amorphous In-Ga-Zn-O (In:Ga:Zn = 3:2:1), O atom (bonded to 2 In and 2 Ga; 3.98 Å from the defect) at an O vacancy holding one H (charge -1; as H on metal; the missing O was bonded to 3 In and 1 Ga; nearest metals Ga at 1.6 Å, In at 1.7 Å, In at 2.3 Å, In at 2.5 Å and Ga at 3.7 Å) by r2SCAN (remark: not checked against measurements; a learned potential made the glass; it may ionize in a larger cell; metals trap two of the electrons, and in HSE06 such forms are almost never as stable as charge +1; without the cell's charged background, about 0.2 eV higher per unit of positive charge; with the core hole its sign may differ) → ΔE<sub>B</sub>(O 1s, initial state) with respect to the pristine-film O average 0.31 eV, initial-state ΔBE(O 1s) vs. the same atom without the defect -0.12 eV
amorphous HfO<sub>2</sub> with 6.7×10¹⁴ OH/cm², reaction [C6H6N]* + HfCp2Cl2 → Cl* + [C6H6N]Hf(C5H5)2Cl (HfCp2Cl2 = dichlorobis(cyclopentadienyl)hafnium) at a full inhibitor layer of aniline (bound by aniline + OH* → C6H6N* + H2O; 4.2 per nm²), less one molecule per cell,, 1.19 nm² cell, gas at 10 Pa by transition-state theory on optB88-vdW//r2SCAN+rVV10 (remark: not checked against measurements; from a constrained structure, not a true saddle; one patch of a glass that a learned potential made; with estimated vibrations) → k<sub>B</sub> T² d ln k/dT for the reaction from the adsorbed state at 250 °C 1.99 eV, log10 k<sub>fwd</sub> (k<sub>fwd</sub> in s⁻¹, adsorbed reactant) at 250 °C -5.7, log10 k<sub>r</sub> (reverse reaction, k<sub>r</sub> in s⁻¹) at 250 °C -6.4, log10 of the reaction probability at 250 °C -13.8
surface reaction HI* + O* → OH* + I* on the Si-terminated NiSi<sub>2</sub>(111) surface by optB88-vdW//rev-vdW-DF2 (remark: not checked against measurements) → reaction energy for separately adsorbed reactants and products -2.11 eV
amorphous In-Ga-Zn oxide (In:Ga:Zn = 4:1:1), In atom (bonded to 5 O; 3.68 Å from the defect) at an O vacancy holding one H (charge -1; as H on metal; the missing O was bonded to 3 In and 1 Ga; nearest metals In at 2.2 Å, In at 2.2 Å, Ga at 2.6 Å, In at 2.9 Å and In at 3.0 Å) by HSE06 on r2SCAN geometries (remark: such values missed their lab check, which had only other elements; a learned potential made the glass; metals trap two of the electrons, and in HSE06 such forms are almost never as stable as charge +1; includes a lasting rearrangement of the glass) → ¹¹⁵In C_Q 302 MHz
amorphous InGaZnO4 (cooled at 3 K/ps), Ga atom (bonded to 4 O; 2.75 Å from the defect) at interstitial H (charge -1; as H on metal; nearest metals Zn at 1.8 Å, In at 2.0 Å, In at 2.4 Å, Ga at 2.7 Å and Ga at 2.7 Å) by LAK on r2SCAN geometries (remark: such values missed their lab check; a learned potential made the glass; usually not the lowest form at this charge) → C_Q(⁷¹Ga) 19.0 MHz
reaction Cu(hfac)(cod)* → Cu(CF3C(O)CC(CF3)O)(cod)* + H* on Cu(111), cod: 1,5-cyclooctadiene, hfac: hexafluoroacetylacetonate by optB88-vdW//rev-vdW-DF2 (remark: this method puts whole depositions too far uphill) → reaction energy for separately adsorbed reactants and products 0.43 eV
gaseous TiH3(SH), name: trihydrido(sulfanyl)titanium by ωB97X-D3(BJ) → Hirshfeld partial charge on titanium 0.48 e, Hirshfeld charge on each terminal H atom bonded to the central Ti -0.14 e, Hirshfeld (stockholder) charge of the sulphanyl (SH) ligand -0.07 e
4H-SiC [P63mc], Ti on Si's site next to interstitial O, 4H polytype, charge 0, Cs symmetry, local vibrational mode: the 2nd highest of 2, in a phonon gap by RPBE at r2SCAN's lattice (remark: its lab check passed, but had no case like this; the structure may be metastable in r2SCAN) → harmonic wavenumber 667 cm-1
sodium interstitial in hydrogenated SiCN glass, 21 at.% hydrogen, charge +1, Fermi level at mid-gap, mean over cells' lowest sites by HSE06 on r2SCAN geometries (remark: not checked against measurements; the glass is a bond-switching model; the guest binds to a flaw of the glass in some cells; the glass settled further in some cells) → solution energy relative to an isolated Na atom -1.67 eV
2,2,6,6-tetramethyl-3,5-heptanedione (enol) adsorbed on TiN(111), with a full layer of O in the places of the next N, and H on one O in three, coverage 0.62 per nm², intact by r2SCAN+rVV10 (remark: an idealized termination) → O-H(surf)···O hydrogen bond length (shortest, H···O) 1.84 Å, largest-magnitude change in O-H bond length on adsorption (signed) -0.010 Å
hexagonal Bi<sub>2</sub>Nb<sub>3</sub>S<sub>6</sub> [P6<sub>3</sub>/mcm, hexagonal], r2SCAN structure by r2SCAN + SOC + Boltzmann transport with a constant mean free path (remark: the same calculation in r2SCAN missed its lab check) → ordinary low-field Hall coefficient R<sub>H</sub> for B ∥ a at 295 K (negative for electrons) 11.2 ×10⁻¹⁰ m³/C, ordinary part of the weak-field Hall coefficient at 295 K for H//c (R<sub>H</sub> < 0 if electron-like) 17.8 ×10⁻¹⁰ m³/C, directionally averaged low-field Hall coefficient R<sub>0</sub> at T = 295 K 13.4 ×10⁻¹⁰ m³/C
alpha-quartz SiO<sub>2</sub>, pair made of an O vacancy and Si-site Sn, charge +1, spin 1/2, about C1 symmetry, nucleus: Sn with 3 O at 1.93 to 1.95 Å, part of the defect and with the most spin by HSE06 (remark: this charge is never the stable one) → Voronoi atomic spin population ρ 0.625 electrons, integrated s spin density inside the atomic PAW sphere 0.275 electrons, integrated p spin density inside the atomic PAW sphere 0.186 electrons, N<sub>d</sub>↑ − N<sub>d</sub>↓ in the atom's PAW sphere 0.004 electrons, f-orbital spin population in the atom's PAW sphere 0.011 electrons
dimerized Si(100)-(2×1) surface saturated with one H atom per dimer atom, reaction Si-H* + HfCp2Cl2 → Si-Hf(C5H5)Cl2* + CpH (HfCp2Cl2 = dichlorobis(cyclopentadienyl)hafnium), 1.18 nm² cell by optB88-vdW//r2SCAN+rVV10 (remark: not checked against measurements) → adsorbed-product state energy with respect to the isolated reactants 0.57 eV, reaction energy to the fully separated products, referenced to the separated reactants 0.70 eV, E<sub>des</sub> of the gaseous product 0.13 eV
2H-WSe<sub>2</sub>, C interstitial by G₀W₀@r2SCAN + r2SCAN+rVV10 relaxation energies (remark: a lower state may be missing; a charge may not be stable; not converged with the cell's size; not checked against measurements) → transition level ε(+/0) measured from the VBM -0.07 eV
(0001) surface of β-Si<sub>3</sub>N<sub>4</sub> bearing 6.0 NH<sub>2</sub> and 6.0 NH per square nanometer, band of the symmetric N-H stretch of hydrogen-bonded NH2 bonded to Si (one mode per cell) at the reacting site after the step N-H* + Hf(MeCp)2Me(OMe) → N-Hf(MeCp)2(OMe)* + CH4, 1.5 nm² cell by r2SCAN+rVV10 (remark: such values missed their lab check in r2SCAN+rVV10; the product may have lower forms; rough for a hydrogen-bonded group) → anharmonic frequency (Morse estimate) 3330 cm-1
amorphous Ga-Zn mixed oxide with a molar Ga-to-Zn ratio of 2:1, Ga atom (bonded to 4 O at 1.85 to 1.87 Å), defect-free, quenched sample 2 by r2SCAN with semicore states (remark: such values missed their lab check; a learned potential made the glass) → C_Q(⁷¹Ga) 13.7 MHz